At the r2SCAN on r2SCAN+rVV10 geometries level, a surface O atom (bonded to Si, and to Zn of the adsorbate; 0.3 Å below the adsorbate-free surface's top heavy atom) beside the adsorbed product of the step O-SiMe3* + ZnEt2 → O-ZnEt* + SiMe3Et (earlier: SiMe3(NMe2) binds at O-H and loses NMe2 as HNMe2) on (101) face of alpha-cristobalite SiO2 carrying 4.9 hydroxyls per square nanometre as single silanols (surface coverage 0.61 nm⁻²) (remark: the product may have lower forms) shows a Bader effective charge of oxygen in the ground state of -1.48 e and a final-state partial charge on O from Bader analysis, including the charge of the core hole of -0.83 e. At the r2SCAN level, the Ti(Hf)-Va(O) associate in monoclinic hafnium oxide (P21/c) (charge state +2, at the O site coordinated by 3 Hf at 2.04–2.14 Å) shows a QTAIM charge of a single O atom 3.0 Å away from the defect centre of -1.30 e, a QTAIM charge of a single O atom 3.1 Å away from the defect centre of -1.30 e, a QTAIM charge of a single O atom 3.2 Å away from the defect centre of -1.30 e, a mean Bader charge per atom for 2 O atoms lying 3.3 Å from the defect center of -1.36 e, a QTAIM charge of a single Hf atom 3.3 Å away from the defect centre of 2.61 e and a mean Bader charge per atom for 2 Hf atoms lying 3.8 Å from the defect center of 2.67 e.